Within GW (G₀W₀@PBE), Cu2O [Pn-3m] (+1.5% uniaxial strain along [111]) is found to have a calculated Eg of 1.22 eV. Experimentally, unstrained Cu2O (Pn-3m) has a band gap of 2.0 eV (0 K).